DFT results

GFN1-xTB (tight binding) predicts that TiSi$_3$C$_4$ (space group No. 156) has a lowest Γ-point phonon frequency excluding acoustic modes (imaginary reported as negative) of 107.9 cm⁻¹.

HSE06 gives CsPbClI2 (space group Pmmm) a theoretical E$_g$ (direct) of 3.091 eV.

PBEsol gives CoRu$_5$Si$_2$Ge (space group No. 38) a theoretical density of 9.811 g/cm³, a nearest-neighbor distance averaged over all atoms of 2.332 angstrom, a unit-cell parameter a of 3.818 angstrom, a cell parameter along the b axis of 10.50 angstrom, a lattice constant c of 5.854 angstrom and an average distance from the Ru site to the atoms in its nearest-neighbour shell of 2.656 angstrom.

PBEsol gives PbSnS$_2$ (space group No. 123) (+1.5% shear deformation between [110] and [001]) (remark: without LO-TO splitting) a highest phonon wavenumber at q = 0 (without LO–TO splitting) of 145 cm⁻¹.